DFT results

Crystal; Space group; Theory; Result
Ca2AuGe3; Fddd, No. 70; r2SCAN; "gold 5d occupation number per atom 9.7; mean energy of the filled gold 5d states measured from the Fermi level -5.54 eV; germanium 4s occupation number per atom 1.4; mean energy of the filled germanium 4s states measured from the Fermi level -9.28 eV; germanium 4p occupation number per atom 3.4; mean energy of the filled germanium 4p states measured from the Fermi level -3.31 eV"
Cu2Cr3AsS8; R-3m, No. 166; r2SCAN; "copper 3d occupation number per atom 9.6; mean energy of the filled copper 3d states measured from the Fermi level -2.07 eV; chromium 3d occupation number per atom 4.7; mean energy of the filled chromium 3d states measured from the Fermi level -2.24 eV; arsenic 4s occupation number per atom 1.7; mean energy of the filled arsenic 4s states measured from the Fermi level -11.16 eV"
La8Sn2Ge; C2/m, No. 12; r2SCAN; "lanthanum 5d occupation number per atom 2.3; mean energy of the filled lanthanum 5d states measured from the Fermi level -1.37 eV; lanthanum 4f occupation number per atom 0.1; mean energy of the filled lanthanum 4f states measured from the Fermi level -1.05 eV; tin 5s occupation number per atom 1.3; mean energy of the filled tin 5s states measured from the Fermi level -7.21 eV"
Sc5CO5; C2/m, No. 12; r2SCAN; "scandium 3d occupation number per atom 1.5; mean energy of the filled scandium 3d states measured from the Fermi level -4.77 eV; carbon 2p occupation number per atom 3.5; mean energy of the filled carbon 2p states measured from the Fermi level -2.99 eV; oxygen 2p occupation number per atom 5.0; mean energy of the filled oxygen 2p states measured from the Fermi level -5.79 eV"
La2Pt5Al3; Ibam; r2SCAN; "lanthanum 5d occupation number per atom 2.1; mean energy of the filled lanthanum 5d states measured from the Fermi level -2.93 eV; lanthanum 4f occupation number per atom 0.2; mean energy of the filled lanthanum 4f states measured from the Fermi level -2.33 eV; platinum 5d occupation number per atom 9.0; mean energy of the filled platinum 5d states measured from the Fermi level -3.72 eV"
Sc2Ru5B2As; P4/mbm, No. 127; r2SCAN; "arsenic 4s occupation number per atom 1.5; mean energy of the filled arsenic 4s states measured from the Fermi level -12.53 eV; arsenic 4p occupation number per atom 3.4; mean energy of the filled arsenic 4p states measured from the Fermi level -4.93 eV"
C14H13Cl2NO3; P-1, No. 2; r²SCAN+rVV10; "carbon 2p occupation number per atom 2.7; band center ε_2p − E_VBM of occupied C states -5.51 eV; hydrogen 1s occupation number per atom 0.6; band center ε_1s − E_VBM of occupied H states -5.70 eV; oxygen 2p occupation number per atom 4.4; band center ε_2p − E_VBM of occupied O states -4.86 eV"
BaPdSb3; Cmcm; r²SCAN+rVV10; "antimony 5p occupation number per atom 3.6; mean energy of the filled antimony 5p states measured from the Fermi level -3.11 eV"
La2Cu3Zn4Al; P-4m2, No. 115; r2SCAN; "zinc 3d occupation number per atom 9.9; mean energy of the filled zinc 3d states measured from the Fermi level -7.35 eV; aluminum 3p occupation number per atom 2.9; mean energy of the filled aluminum 3p states measured from the Fermi level -2.49 eV"
Hf2Pt2GaSb; I-42d, No. 122; r2SCAN; "hafnium 5d occupation number per atom 2.9; band center ε_5d − E_VBM of occupied Hf states -2.60 eV; platinum 5d occupation number per atom 8.8; band center ε_5d − E_VBM of occupied Pt states -4.16 eV; gallium 4s occupation number per atom 1.2; band center ε_4s − E_VBM of occupied Ga states -6.46 eV"
Cs2PdI2Cl2; Pmm2, No. 25; r²SCAN+rVV10; "cesium 5p occupation number per atom 6.0; band center ε_5p − E_VBM of occupied Cs states -7.16 eV; palladium 4d occupation number per atom 9.0; band center ε_4d − E_VBM of occupied Pd states -1.55 eV; iodine 5p occupation number per atom 5.4; band center ε_5p − E_VBM of occupied I states -1.34 eV"
Rb3TlTe2; Ibam, No. 72; r²SCAN+rVV10; "rubidium 4p occupation number per atom 6.0; band center ε_4p − E_VBM of occupied Rb states -11.72 eV; thallium 6s occupation number per atom 1.9; band center ε_6s − E_VBM of occupied Tl states -5.24 eV; thallium 6p occupation number per atom 1.3; tellurium 5s occupation number per atom 1.8"
Rb2CeAc2O6; C2/m, No. 12; r2SCAN; "actinium 6d occupation number per atom 1.1; band center ε_6d − E_VBM of occupied Ac states -1.50 eV; actinium 5f occupation number per atom 0.5; band center ε_5f − E_VBM of occupied Ac states -0.95 eV; oxygen 2p occupation number per atom 4.8; band center ε_2p − E_VBM of occupied O states -1.04 eV"
Y3InS; Pnma, No. 62; r²SCAN+rVV10; "sulfur 3p occupation number per atom 4.5; mean energy of the filled sulfur 3p states measured from the Fermi level -5.24 eV"
full-Heusler Ru2NbGa; -; r2SCAN; "gallium 4p occupation number per atom 2.2; mean energy of the filled gallium 4p states measured from the Fermi level -4.10 eV"
Pb2InTaO6; C2/m, No. 12; r2SCAN; "lead 6s occupation number per atom 1.9; band center ε_6s − E_VBM of occupied Pb states -5.59 eV; lead 6p occupation number per atom 0.8; band center ε_6p − E_VBM of occupied Pb states -3.16 eV; indium 5s occupation number per atom 0.5; band center ε_5s − E_VBM of occupied In states -5.75 eV"